compound & symmetry & system & functional & remark & result \\
\hline
MoO$_2$Cl$_2$(ads) → MoOCl$_2$(ads) + O(ads) on Mo(110) at a H precoverage of 5.3 nm⁻² & - & simulation cell of 1.12 nm² in the surface plane & rev-vdW-DF2 & this method missed its lab check on clean surfaces' barriers; it may split as it lands & E$_{TS}$ − E$_{IS}$, with the adsorbed reactant as initial state 0.29 eV \\
bare Rh(111) & - & C atom (in C2H5; bonded to 3 H and C; one of 2 alike) of reacted GaEt3 (split into C2H5Ga (on Rh) and 2 × C2H5 (on Rh)), coverage 1.01 per nm² & r²SCAN ΔSCF on r²SCAN+rVV10 geometries & not checked against measurements; other products may be lower & ΔE$_B$(C 1s) relative to C bonded to 3 H and C in GaEt3(g), after adding the adsorbate-free surface's work function Φ -0.92 eV; initial-state part of the C 1s shift (relative to C bonded to 3 H and C in gaseous GaEt3, after adding the adsorbate-free surface's work function) 1.58 eV; final-state (screening) part of the C 1s shift (relative to C bonded to 3 H and C in gaseous GaEt3, after adding the adsorbate-free surface's work function) -2.50 eV \\
native oxide of tungsten, modeled as amorphous WO$_3$ with 4.1 OH per nm² & - & reaction O-H* + MoO2Br2 → O-MoOBr2(OH)*, at a gas pressure of 10 Pa, in a 1.46 nm² simulation cell & transition-state theory on r²SCAN+rVV10 & this method missed its lab check on sticking probabilities; a lower path may exist; includes a surface proton's move; one patch of a glass that a learned potential made; the product can fall back, so it assumes a further step that takes 1 s; with estimated vibrations & log10(r$_{net}$ / s⁻¹) per site at 150 °C, competing reactions neglected -5.7; log10(r$_{net}$ / s⁻¹) per site at 250 °C, competing reactions neglected -7.4; log10(r$_{net}$ / s⁻¹) per site at 350 °C, competing reactions neglected -8.5; log10(r$_{net}$ / s⁻¹) per site at 450 °C, competing reactions neglected -9.3 \\
otherwise clean Si(001)-2×1, strained by −3.0% in its plane & - & reaction SiH2* → SiH* + H* (decomposition of an adsorbed fragment; the group's H moves to a surface Si atom that is bonded to its site) bridging neighbouring atoms of two dimers in one row (Si and Si), 2.22 nm² cell & r²SCAN+rVV10 & this method missed its lab check on barriers; a spin crossing wasn't calculated; a state with two lone dangling bonds may have a lower, spin-polarized form; its electronic state is in doubt & reverse reaction barrier 0.95 eV \\
an isolated pair of neutral H and W atoms & - & lowest electronic state found, relative to the separate atoms & scalar-relativistic MP2 & not checked against measurements; lacks spin-orbit coupling, which matters here; less sure, as one determinant describes the pair poorly & pair potential V(r) at r = 0.45 Å 175.6 eV \\
gaseous CoCp(CO)(N2) & - & name: carbonyl(cyclopentadienyl)(dinitrogen)cobalt & r²SCAN-D4//ωB97X-D3(BJ) & not checked against measurements; the double hybrid and the other functionals disagree; the ion is at best metastable & anion vertical detachment energy 1.45 eV \\
(112) facet of tetragonal WSi$_2$, Si-terminated, with adsorbed NO & - & simulation cell of 1.24 nm² in the surface plane & RPBE//rev-vdW-DF2 & not checked against measurements; the surface itself rearranges; lies above a mixture of thinner and denser layers in rev-vdW-DF2 & average E$_{ads}$ at 8.0 adsorbates/nm², negative for exothermic adsorption -1.52 eV \\
Cu$_2$O & Pn-3m & ($\mathrm{H_{i}}$–$\mathrm{H_{i}}$) defect complex, q = 0 & r²SCAN & such values missed their lab check, which had only other elements & Cu 2p binding energy shift relative to defect-free bulk in the initial-state approximation (single atom 3.4 Å from the defect centre) -0.02 eV; Cu 2p binding energy shift relative to defect-free bulk in the initial-state approximation (single atom 3.5 Å from the defect centre) -0.03 eV; initial-state Cu 2p core-level shift (CLS) in binding energy vs. pristine bulk, mean over 2 atoms 3.6 Å from the defect centre -0.03 eV; Cu 2p binding energy shift relative to defect-free bulk in the initial-state approximation (single atom 3.8 Å from the defect centre) -0.22 eV; Cu 2p binding energy shift relative to defect-free bulk in the initial-state approximation (single atom 4.1 Å from the defect centre) -0.21 eV; Cu 2p binding energy shift relative to defect-free bulk in the initial-state approximation (single atom 5.4 Å from the defect centre) 0.14 eV \\
β-Si3N4 & P63/m & vacancy of Si, charge -1, spin 1/2, about C1 symmetry, nucleus: N with 2 Si at 1.63 Å, 3.18 Å from the atom with the most spin & HSE06 & - & ¹⁴N isotropic hyperfine coupling constant 6.30 MHz; ¹⁴N anisotropic hyperfine constant b (A∥ = a + 2b) 1.38 MHz; quadrupolar coupling constant C$_Q$ for nitrogen-14 0.88 MHz; EFG asymmetry parameter η 0.49; Voronoi spin population of the atom 0.026 electrons; net s-electron spin within the atom's projector augmented-wave sphere 0.002 electrons \\
the gas-phase dissociative ionization e⁻ + IrHCl3 → IrHCl2⁺ + Cl + 2 e⁻ & - & - & B2GP-PLYP-D3(BJ)//ωB97X-D3(BJ) & not checked against measurements & thermodynamic threshold (T = 0 K) 12.06 eV \\
gas-phase reaction Ba(hfac)2 → Ba(hfac) + hfac & - & hfac: hexafluoroacetylacetonato & a collision-limit estimate on ωB97M-V//PBE0-D3(BJ) & not checked against measurements & log10(k∞,max/s⁻¹) at 200 °C -32.9; log10(k∞,max/s⁻¹) at 300 °C -23.5; log10(k∞,max/s⁻¹) at 400 °C -16.9 \\
gaseous FeBr(CO)4 & - & name: bromotetracarbonyliron & ωB97M-V//ωB97X-D3(BJ) & not checked against measurements; a ground state's spin is unsure & adiabatic ionization energy 7.91 eV \\
indium gallium oxide (amorphous, 1 In per 2 Ga) & - & O atom (bonded to 1 In and 2 Ga; 2.72 Å from the defect) at an O vacancy holding one H (charge -1; as H on metal; the missing O was bonded to 4 In; nearest metals In at 2.0 Å, In at 2.1 Å, In at 2.2 Å, In at 2.8 Å and Ga at 3.3 Å) & LAK on r²SCAN geometries & such values missed their lab check; a learned potential made the glass; metals trap two of the electrons, and in HSE06 such forms are almost never as stable as charge +1; the sign means little, as η is near 1 & electric quadrupole coupling constant C_Q of the O-17 nucleus -4.21 MHz \\
InGaZnO$_4$ in a low-density amorphous state at 5.53 g/cm³ & - & O atom (bonded to 2 In and 2 Ga; 2.80 Å from the defect) at an O vacancy holding two H (charge 0; as two H on metals; the missing O was bonded to 2 In and 1 Zn; nearest metals In at 2.0 Å, Zn at 2.1 Å, In at 2.1 Å, Zn at 3.6 Å and Zn at 3.6 Å) & r²SCAN & not checked against measurements; a learned potential made the glass; with the core hole its sign may differ & O 1s binding energy shift without final-state effects, relative to the O average in the defect-free film 0.45 eV; initial-state ΔBE(O 1s) vs. the same atom without the defect -0.15 eV \\
CHC adlayer on the Ru(10-15) surface & - & simulation cell of 1.35 nm² in the surface plane & rev-vdW-DF2 & the surface itself rearranges & mean formation energy per adsorbate at 11.1 per nm², against CH$_4$(g) and H$_2$(g) 2.49 eV \\
an isolated pair of neutral Ti and Cs atoms & - & lowest electronic state found, head-on collision, by centre-of-mass energy & scalar-relativistic PBE0 & not checked against measurements & minimum internuclear distance at a collision energy of 1 eV 2.315 Å; minimum internuclear distance at a collision energy of 3 eV 2.067 Å; minimum internuclear distance at a collision energy of 10 eV 1.768 Å; minimum internuclear distance at a collision energy of 30 eV 1.477 Å; minimum internuclear distance at a collision energy of 100 eV 1.152 Å; minimum internuclear distance at a collision energy of 300 eV 0.877 Å \\
an O vacancy with added H near the interface of amorphous HfO2 on amorphous InGa3Zn2O8 & - & 1.4 Å into the amorphous InGa3Zn2O8 from interface 1 & r²SCAN & one site in one model; includes a wider rearrangement of the stack; a lower structure may be missing; the passivant doesn't stay bonded at the defect; its depth differs with its charge; not checked against measurements & reaction energy of passivation with H$_2$ as the atomic reservoir, E$_F$ at midgap of amorphous InGa$_3$Zn$_2$O$_8$ (negative if exothermic) -1.36 eV \\
gallium zinc oxide (amorphous, 5 Ga per 1 Zn) & - & Ga atom (neighbours O at 1.87, 1.88, 1.89 and 1.89 Å; nearest metal Ga at 2.92 Å; 1.98 Å from the defect) at an O vacancy (charge +1; the missing O was bonded to 2 Ga and 1 Zn; nearest metals Ga at 1.9 Å, Ga at 2.0 Å, Zn at 2.5 Å, Ga at 3.0 Å and Ga at 3.2 Å) & HSE06 on r²SCAN geometries & a learned potential made the glass; this form is never the stable one in HSE06 & s-channel spin population in the atom's projector augmented-wave sphere 0.020 electrons; p spin population ρ$_p$ inside the atom's PAW sphere 0.026 electrons; spin-up minus spin-down d occupation in the atom's PAW sphere 0.011 electrons \\
surface reaction Al(CH$_3$)ClI* → Al(CH$_3$)I* + Cl* on the Al-terminated γ-TiAl(110) surface & - & - & RPBE//rev-vdW-DF2 & - & E$_{TS}$ − E$_{IS}$, with the adsorbed reactant as initial state 0.20 eV; E$_{TS}$ relative to the gas-phase reactant -0.78 eV \\
GaP & - & ($\mathrm{H_{i}}$–$\mathrm{O_{P}}$) defect complex, ground-state structure at each charge state q & HSE06 & not checked against measurements & P$_{min}$ (q = 0), lowest principal value of the elastic dipole tensor P$_{ij}$ (P > 0 for expansion) -10.7 eV; intermediate eigenvalue of the elastic dipole tensor in charge state 0 (positive for lattice expansion) -10.7 eV; elastic dipole tensor, max. principal value (q = 0, > 0 for expansion) 8.8 eV \\
TS of the protolysis Al(CH$_3$)$_2$Cl(g) + HCl(g) → Al(CH$_3$)Cl$_2$(g) + CH$_4$(g) & - & on the singlet potential energy surface & ωB97X-D3(BJ) & - & distance between the Al and C atoms of the bond being broken 2.03 Å; Mayer bond order of the breaking Al–C bond 0.84; distance between the H and Cl atoms of the bond being broken 1.43 Å; Mayer bond order of the breaking H–Cl bond 0.63; r(Al–Cl) for the bond being formed 2.43 Å; MBO of the forming Al–Cl bond 0.50 \\
a-InGaZnO (In:Ga:Zn = 1:1:2) & - & O atom (bonded to 1 In, 1 Ga and 2 Zn; 2.89 Å from the defect) at an O vacancy (charge 0; the missing O was bonded to 2 Ga and 1 Zn; nearest metals Ga at 1.4 Å, Ga at 1.4 Å, Zn at 2.1 Å, In at 3.1 Å and Zn at 3.2 Å) & r²SCAN & not checked against measurements; a learned potential made the glass; with the core hole its sign may differ & O 1s binding energy shift without final-state effects, relative to the O average in the defect-free film -0.17 eV; initial-state ΔBE(O 1s) vs. the same atom without the defect -0.43 eV \\
aqueous cleavage of the Si-B bond of SiH2(OH)-BH3⁻ (a cluster model of boron-doped silicon) by OH⁻ & - & explicit solvation by 3 extra waters, 1 molar etchant, direct channel, not via an adduct & ωB97M-V/SMD//B3LYP-D4 & this method missed its lab check; continuum solvation is poor at so high a charge & gas-phase electronic energy component of the Gibbs free energy of activation at 25 °C 386.0 kJ/mol; implicit-solvent correction to the activation free energy at 25 °C -290.7 kJ/mol; zero-point vibrational energy (ZPVE) contribution to the Gibbs energy of activation at 25 °C 7.0 kJ/mol; thermal enthalpy part of the Gibbs energy barrier at 25 °C -6.2 kJ/mol; −TΔS‡ at 25 °C 63.0 kJ/mol \\
the aqueous equilibrium [Co(H2O)6]²⁺ + C2F3O2⁻ ⇌ [Co(C2F3O2)(H2O)5]⁺ + H2O & - & ligand, in any protonation state: trifluoroacetate & r²SCAN-D4/SMD//B3LYP-D4 with 12 explicit outer waters & the same calculation in ωB97M-V/SMD missed its lab check; the method's mean absolute error on like measurements is 1.9 log units & log K for binding at 25 °C 1.8 \\
clean MgO(100) surface & - & ligand transfer O* + SOCl2 → O-SOCl* + Cl*, which hands Cl to a top Mg atom (originally bonded to 5 O), lateral cell area of 1.41 nm² & HSE06-D3(BJ)//r²SCAN+rVV10 & not checked against measurements & adsorption energy E$_{ads}$ prior to reaction, with negative values for exothermic adsorption -2.11 eV; best-site reaction energy, ΔE$_r$, with the separated reactants as the zero of energy -1.76 eV \\
amorphous In-Ga-Zn oxide (In:Ga:Zn = 3:2:1) & - & In atom (bonded to 6 O; to 5 O without the defect; 3.53 Å from the defect) at interstitial H (charge -1; as a hydroxyl; nearest metals Zn at 2.3 Å, Ga at 2.5 Å, In at 2.7 Å, In at 2.7 Å and In at 2.7 Å) & r²SCAN & not checked against measurements; a learned potential made the glass; it may ionize in a larger cell; metals trap two of the electrons, and in HSE06 such forms are almost never as stable as charge +1; includes a lasting rearrangement of the glass; without the cell's charged background, about 0.2 eV higher per unit of positive charge; with the core hole its sign may differ & In 1s binding energy shift without final-state effects, relative to the In average in the defect-free film -0.28 eV; initial-state ΔBE(In 1s) vs. the same atom without the defect -0.16 eV \\
organosilicate glass (SiCOH) with CH2 as a quarter of its bridges (modelled as Si32C16O48H32) & - & reaction Si-O + H2O → Si-OH + H-O of one molecule with one Si-O bond, at one 1.63 Å bond picked for a low transition state, with the attacked Si bonded to 3 O and 1 C, and the leaving O to 2 Si at an angle of 138° to the bond & r²SCAN+rVV10 & this method missed its lab check on reaction energies; the glass is a bond-switching model & overall reaction energy from the free gas molecule and guest-free glass to the product (negative if downhill) -0.27 eV \\
otherwise bare Ge(001)-(2×1) strained −3.0% in plane & - & reaction SiH2* → SiH* + H* (decomposition of an adsorbed fragment; the group's H moves to a surface Ge atom that is two bonds from its site) bridging the two atoms of one dimer (Ge and Ge), 2.41 nm² slab cell & transition-state theory on RPBE//r²SCAN+rVV10 & r2SCAN+rVV10 missed its lab check on barriers; the surface rearranged as it relaxed & log10 of the rate coefficient for crossing the barrier, in s⁻¹, at 300 °C 1.2; log10 of the rate coefficient for crossing the barrier, in s⁻¹, at 400 °C 2.9; log10 of the rate coefficient for crossing the barrier, in s⁻¹, at 500 °C 4.2 \\
reaction of water with Si(CH$_2$SiH$_3$)F$_2$–CH$_2$SiH$_3$ (model compound for SiC or SiCO) that cleaves the Si–C linkage in aqueous solution & - & direct reaction in pure water with 3 more waters included explicitly, no intermediate adduct & PBE0-D3(BJ)/SMD//B3LYP-D4 & this method missed its lab check; the change with temperature is unreliable & decadic logarithm of the Eyring–Polanyi rate per bond in s⁻¹ at 80 °C in neat water -13.0; decadic logarithm of the Eyring–Polanyi rate per bond in s⁻¹ at 160 °C in neat water -9.8 \\
gaseous WFCl2⁻ & - & quintet, anion of: dichlorofluorotungsten & r²SCAN-D4//ωB97X-D3(BJ) & the singlet is spin-contaminated, so the true gap may differ much; a ground state's spin is unsure & ΔE(quintet → singlet) excluding zero-point energy 0.40 eV \\
the aqueous equilibrium [NbO(C6H5O2)(OH)2(H2O)] ⇌ [NbO(C6H4O2)(OH)2(H2O)]⁻ + H⁺ & - & ligand, in any protonation state: catecholate & PBE0-D3(BJ)/SMD//B3LYP-D4 with 12 explicit outer waters & the same calculation in ωB97M-V/SMD missed its lab check; the method's mean absolute error on like measurements is 2.2 log units & −log K$_a$ at 25 °C 1.8 \\
a-SiO$_2$ & - & one CO molecule, single-cell bottleneck, ring: 8 Si + 8 O, centre to nearest atom of unperturbed glass: 2.08 Å, shortest contact: O–O 2.57 Å & transition-state theory on r²SCAN+rVV10 & not checked against measurements; a learned potential made the glass; uncertain by an order of magnitude or more; a real film may be far more permeable & common logarithm of that cell's permeation coefficient in mol/(m s Pa) for a dilute gas at 25 °C -30.5; common logarithm of that cell's permeation coefficient in mol/(m s Pa) for a dilute gas at 200 °C -25.0; common logarithm of that cell's permeation coefficient in mol/(m s Pa) for a dilute gas at 400 °C -22.1; common logarithm of that cell's permeation coefficient in mol/(m s Pa) for a dilute gas at 900 °C -19.1 \\